First-principles data

| Formula | Space group | Theory | ΔHf [eV atom⁻¹] |
|---|---|---|---|
| PtCu6Ag | P4/mmm | r2SCAN | 0.0 |
| Al8 Y1 Zr3 | P3m1, No. 156 | r2SCAN | -0.6 |
| Pt5 V3 | P4/mmm, No. 123 | r2SCAN | -0.6 |
| Cl6 K3 Np1 | P2_1/c, No. 14 | r2SCAN+rVV10 | -2.4 |